Task: estimate the r2SCAN result for the sodium zirconium fluoride Na5Zr2F13 [#12].
Answer: ω_max 599 cm-1, highest LO phonon frequency at Γ 599 cm-1, centroid of the phonon DOS 258 cm-1, Debye temperature θD from the average phonon frequency 495 K, widest gap in the phonon density of states 0 cm-1 and ZPE 48.0 meV per atom

Q: What does r²SCAN+rVV10 give for YBaSe2F [#123]?
A: The ω_max is 527 cm-1, the highest LO phonon frequency at Γ is 493 cm-1, the centroid of the phonon DOS is 141 cm-1, the Debye temperature θD from the average phonon frequency is 270 K, the widest gap in the phonon density of states is 166 cm-1 and the ZPE is 26.2 meV per atom.

Q: What does r2SCAN give for pyrochlore samarium stannate?
A: The ω_max is 743 cm-1, the centroid of the phonon DOS is 339 cm-1, the Debye temperature θD from the average phonon frequency is 651 K, the widest gap in the phonon density of states is 26 cm-1, the ZPE is 63.1 meV per atom and the specific isochoric heat capacity cv at T = 298 K is 0.330 J g⁻¹ K⁻¹.

Task: estimate the r²SCAN+rVV10 result for the lanthanum aluminum telluride LaAlTe2 [#6].
Answer: ω_max 298 cm-1, highest LO phonon frequency at Γ 292 cm-1, centroid of the phonon DOS 132 cm-1, Debye temperature θD from the average phonon frequency 252 K, widest gap in the phonon density of states 28 cm-1 and ZPE 24.5 meV per atom